We ran DFT (PBE) on Mg<sub>2</sub>O<sub>3</sub>Zn (C2/m) (-3% biaxial strain in the (010) plane) and found that its electron band mass is 0.31 m_e.

We ran rigid-ion Morse (force field) on GeMg<sub>2</sub>O<sub>6</sub>Sn (R3) (+6.75% shear strain between [1-100] and [0001]) and found that its strain energy is 8.493 meV per atom and its shear stress component is 3.679 GPa.

We ran DFT-LDA on Pb<sub>2</sub>Sn<sub>2</sub>Ti<sub>2</sub>Zr (Fmmm) (remark: doubtful: it relaxed to a cell whose proportions differ from the given one's by over 8%) and found that its calculated energy gap is 0.00 eV.

We ran DFT (PBE) on AlIr (P3m1) (-1% biaxial strain in the (0001) plane) and found that its volume is 14.4 Å3/atom.

We ran rev-vdW-DF2 on Au<sub>2</sub>Ge<sub>2</sub>Te<sub>5</sub> (P-3m1) (-1.6% uniaxial strain along [1-100]) and found that its lattice constant a is 4.148 Å, its unit-cell parameter c is 15.30 Å, its density ρ is 8.482 g/cc, its mean distance to the closest neighbouring atom is 2.881 Å, its d<sub>min</sub>(Te–first shell) is 2.824 Å and its maximum distance from Te to its first-shell neighbors is 3.207 Å.

When Cr<sub>2</sub>Li<sub>4</sub>O<sub>12</sub>Ti<sub>3</sub> (P-1) is calculated with PBE+U, the net magnetic moment μ is 0.19 μB/atom.

We ran PET-MAD-S 1.6+D3(BJ) (machine-learned potential) on Al<sub>7</sub>GaP<sub>8</sub> (R3m) (remark: without LO-TO splitting) and found that its highest phonon wavenumber at q = 0 (without LO–TO splitting) is 488 cm⁻¹.

When HfO<sub>2</sub>PbS (P4/mmm) (at 3 GPa) is calculated with PET-OMat-S (machine-learned potential) (remark: without LO-TO splitting), the highest phonon wavenumber at q = 0 (without LO–TO splitting) is 495 cm⁻¹.